| crystal | symmetry | theory | ΔH_f [eV/atom] |
|---|---|---|---|
| ZnPbSeTe | #156 | PET-MAD-S 1.6 (machine-learned potential) | -0.51 |